PBEsol on rescaled r²SCAN geometries run on IrAl (Pm-3m), free-standing 1.06 nm thick (110) film, 5 atomic layers, with 7.9 Cl atoms/nm² adsorbed in an ordered layer on the top face, 300 K, current along [001] (remark: not checked against measurements; the adsorbed atoms are so close that they probably repel and overlap) finished: ballistic-limit G/W = 9.19 G₀/nm, ballistic conductance normalised to cross-sectional area = 0.673 ×10¹⁵ S/m², ballistic G/A as a fraction of the bulk value = 1.97, conductivity normalised by its bulk value at the same constant τ = 1.77, ballistic conductance relative to the clean film along the same crystal direction = 0.839
PBEsol + non-self-consistent spin-orbit coupling on rescaled r²SCAN geometries run on WSi₂ (I4/mmm, No. 139), substrate-free layer, 2.97 nm thick, parallel to the (101) plane, 30-atomic-layer slab, both surfaces Si-terminated, unrelaxed spacing of 0.99 Å to the subsurface W layer, T = 300 K, transport along [010] (remark: not checked against measurements) finished: ballistic conductance per width G/W at -0.2 eV relative to the Fermi level = 14.5 G₀/nm, ballistic conductance per width G/W at -0.1 eV relative to the Fermi level = 12.3 G₀/nm, ballistic conductance per width G/W at +0.1 eV relative to the Fermi level = 8.76 G₀/nm, ballistic conductance per width G/W at +0.2 eV relative to the Fermi level = 7.60 G₀/nm
r2SCAN run on MoP (P6̄m2, No. 187), substrate-free layer, 1.12 nm thick, parallel to the (101̄0) plane, 8 atomic layers thick, different top and bottom surfaces, ordered adsorption of H (9.7 atoms/nm²) on the P-terminated top only, conduction along [12̄10] at 300 K (remark: not checked against measurements) finished: ballistic-limit G/W = 7.26 G₀/nm, ballistic conductance normalised to cross-sectional area = 0.502 ×10¹⁵ S/m², ballistic G/A as a fraction of the bulk value = 0.837, conductivity normalised by its bulk value at the same constant τ = 0.579, ballistic conductance relative to the clean film along the same crystal direction = 0.906
RPBE on rescaled r²SCAN geometries run on Ir (Fm3̄m, No. 225), substrate-free layer, 4.04 nm thick, parallel to the (100) plane, at 300 K, for charge transport in the [011] direction in a slab of 21 atomic planes (remark: not checked against measurements; a lower magnetic state may have been missed) finished: ballistic conductance per width G/W at -0.2 eV relative to the Fermi level = 85.2 G₀/nm, ballistic conductance per width G/W at -0.1 eV relative to the Fermi level = 85.6 G₀/nm, ballistic conductance per width G/W at +0.1 eV relative to the Fermi level = 89.8 G₀/nm, ballistic conductance per width G/W at +0.2 eV relative to the Fermi level = 91.1 G₀/nm
RPBE on rescaled r²SCAN geometries run on Rh (Fm3̄m, No. 225), substrate-free layer, 0.22 nm thick, parallel to the (111) plane, thickness 1 ML, temperature 300 K, current direction [101̄] (remark: not checked against measurements) finished: ballistic conductance per width G/W at -0.2 eV relative to the Fermi level = 9.25 G₀/nm, ballistic conductance per width G/W at -0.1 eV relative to the Fermi level = 9.33 G₀/nm, ballistic conductance per width G/W at +0.1 eV relative to the Fermi level = 9.44 G₀/nm, ballistic conductance per width G/W at +0.2 eV relative to the Fermi level = 8.63 G₀/nm
PBEsol on rescaled r²SCAN geometries run on NiAl (Pm3̄m, No. 221), substrate-free layer, 0.72 nm thick, parallel to the (100) plane, 5 atomic layers, Al-terminated on both sides, T = 300 K, transport along [011] (remark: not checked against measurements; a slightly lower magnetic state may exist) finished: ballistic conductance per width G/W at -0.2 eV relative to the Fermi level = 9.35 G₀/nm, ballistic conductance per width G/W at -0.1 eV relative to the Fermi level = 10.4 G₀/nm, ballistic conductance per width G/W at +0.1 eV relative to the Fermi level = 12.6 G₀/nm, ballistic conductance per width G/W at +0.2 eV relative to the Fermi level = 12.8 G₀/nm
PBEsol + non-self-consistent spin-orbit coupling on rescaled r²SCAN geometries run on Ta (Im-3m), free-standing 1.17 nm thick (110) film, 5 atomic layers, with 6.5 O atoms/nm² adsorbed in an ordered layer on the top face, 300 K, current along [1-1-1] (remark: not checked against measurements) finished: ballistic conductance per width G/W at -0.2 eV relative to the Fermi level = 15.4 G₀/nm, ballistic conductance per width G/W at -0.1 eV relative to the Fermi level = 15.5 G₀/nm, ballistic conductance per width G/W at +0.1 eV relative to the Fermi level = 15.0 G₀/nm, ballistic conductance per width G/W at +0.2 eV relative to the Fermi level = 14.2 G₀/nm
r2SCAN run on Mo (Im-3m), free-standing 1.78 nm thick (110) film, 8 atomic layers, 300 K, current along [1-1-1] (remark: not checked against measurements) finished: ballistic conductance per width G/W at -0.2 eV relative to the Fermi level = 29.1 G₀/nm, ballistic conductance per width G/W at -0.1 eV relative to the Fermi level = 29.3 G₀/nm, ballistic conductance per width G/W at +0.1 eV relative to the Fermi level = 30.8 G₀/nm, ballistic conductance per width G/W at +0.2 eV relative to the Fermi level = 32.6 G₀/nm